Calculated properties

* Al16 B1 Co8 (R3̄m), NM calculation: r2SCAN formation energy from the elements -0.3 eV atom⁻¹
* Ag2 Ga5 Mg4 (P2/m): r2SCAN formation energy from the elements -0.1 eV atom⁻¹
* Y2Ru2Si (Immm): r2SCAN formation energy from the elements -0.6 eV atom⁻¹
* CaNi6Si4 (P-6m2): r2SCAN formation energy from the elements -0.6 eV atom⁻¹
* Bi4 In1 La2 (P4̄m2): r2SCAN+rVV10 formation energy from the elements -0.8 eV atom⁻¹
* Sc10C3Bi4 (I4/mmm): r2SCAN formation energy from the elements -0.8 eV atom⁻¹
* hexagonal Laves phase ZrAl₂: r2SCAN formation energy from the elements -0.6 eV atom⁻¹ [experimental value: formation enthalpy = -40.8 kcal/mol, or -0.59 eV/atom (298 K)]
* Ag2 Al8 Ga1 Lu1 S16 (I4̄m2): HSE06 formation energy from the elements -1.1 eV atom⁻¹